Compound  Symmetry  Case  Method  Remark  Result
Ba2CuZnO4  P4/mmm  neutral O vacancy (5-fold site), supercell of 32 atoms  HSE06 hybrid DFT  -  density of states within about 0.4 eV of the Fermi level 0.079 states/eV per atom
Zr2MoSi2  P4/mbm  neutral Si vacancy, supercell of 30 atoms  GGA-PBEsol  -  density of states within about 0.4 eV of the Fermi level 0.488 states/eV per atom
Zr3Au2In  P4/mmm  -  GGA-PBEsol  -  density of states within about 0.4 eV of the Fermi level 0.884 states/eV per atom
Ti3AlC2  P63/mmc  Na substituting for Ti (3-fold site), 1 in 24  HISS  -  density of states within about 0.4 eV of the Fermi level 0.261 states/eV per atom
CoCu  P3m1  -  r2SCAN meta-GGA  -  density of states within about 0.4 eV of the Fermi level 0.590 states/eV per atom; spin polarisation near the Fermi level -51.57 %; largest spin moment on one atom 1.902 μB
Mn4ZnGa19  Cm  -  HSEsol  -  density of states within about 0.4 eV of the Fermi level 0.341 states/eV per atom; spin polarisation near the Fermi level -37.56 %; largest spin moment on one atom 3.244 μB
FePt12In3  P4/mmm  neutral antisite In on the Pt sublattice (site 5 of 5), supercell of 32 atoms  r²SCAN+rVV10  -  density of states within about 0.4 eV of the Fermi level 0.492 states/eV per atom; spin polarisation near the Fermi level 2.93 %; net spin moment of the cell 10.08 μB; largest spin moment on one atom 3.642 μB
Hf2Zr2WC5  R3m  Hf-site Mo (site 2 of 2), sublattice concentration 1/6  r2SCAN meta-GGA  doubtful: the cells may differ in a second way, such as a distortion that only some of them made, so their differences needn't come from the stated change  density of states within about 0.4 eV of the Fermi level 0.242 states/eV per atom
Sc4AsSbBi2  P2/m  Bi-site P (site 1 of 2), sublattice concentration 1/8  r2SCAN meta-GGA  -  density of states within about 0.4 eV of the Fermi level 0.188 states/eV per atom
Co2HfCSi  Cmcm  neutral interstitial C, supercell of 30 atoms  GGA-PBEsol  -  density of states within about 0.4 eV of the Fermi level 0.651 states/eV per atom
Sc2AuAl3  R-3m  Au-site Ag, sublattice concentration 1/8  r2SCAN meta-GGA  -  density of states within about 0.4 eV of the Fermi level 0.654 states/eV per atom
TiAg2Cu3Al4  Cm  -  r2SCAN meta-GGA  -  density of states within about 0.4 eV of the Fermi level 0.472 states/eV per atom
Y2FeCo3Si4  P-4m2  -  HSE06 hybrid DFT  -  density of states within about 0.4 eV of the Fermi level 0.277 states/eV per atom
LaPd6Bi  P4/mmm  neutral Pd vacancy (next to 4 La and 8 Pd), supercell of 32 atoms  HLE17  -  density of states within about 0.4 eV of the Fermi level 0.492 states/eV per atom
Sc2Al3SiGe  Cm  -  HSE06 hybrid DFT  -  density of states within about 0.4 eV of the Fermi level 0.253 states/eV per atom; energy of mixing from Sc2Al3Ge2 and Sc2Al3Si2 in the C2/m structure 3.156 meV/atom
MnRh6Ga  Pmmm  -  mBEEF  -  density of states within about 0.4 eV of the Fermi level 0.909 states/eV per atom; largest spin moment on one atom 3.585 μB
Cu3AsS4  I-42m  Se substituting for Cu (site 1 of 2), 1 in 12  GGA-PBEsol  -  density of states within about 0.4 eV of the Fermi level 0.430 states/eV per atom
ScHfPd4Ga2  P-6m2  Hf-site W, sublattice concentration 1/4  r²SCAN+SOC  -  density of states within about 0.4 eV of the Fermi level 0.509 states/eV per atom
MnB2  P6/mmm  B-site N, sublattice concentration 1/16  HSE06 hybrid DFT  -  density of states within about 0.4 eV of the Fermi level 0.109 states/eV per atom; net spin moment of the cell 0.000 μB; largest spin moment on one atom 3.315 μB
Ni2Cu7  P-31m  -  GGA-PBEsol  -  density of states within about 0.4 eV of the Fermi level 0.577 states/eV per atom
CaHf4S8  R-3m  Hf-site W (site 1 of 2), sublattice concentration 1/8  r2SCAN meta-GGA  -  density of states within about 0.4 eV of the Fermi level 0.299 states/eV per atom
Co4Pt3Pd  P4/mmm  Co-site Ga (next to 4 Co, 4 Pd and 4 Pt), 6.25% Ga doping  GGA-PBEsol  -  density of states within about 0.4 eV of the Fermi level 1.171 states/eV per atom; spin polarisation near the Fermi level -59.14 %; net spin moment of the cell 33.34 μB; largest spin moment on one atom 1.919 μB
Au7In6Sn2  R3  In-site Zn (11-fold site), sublattice concentration 1/12  DFT-LDA  -  density of states within about 0.4 eV of the Fermi level 0.378 states/eV per atom
BaSrMg2Co2Ga4  P4/mmm  -  HISS  -  density of states within about 0.4 eV of the Fermi level 0.475 states/eV per atom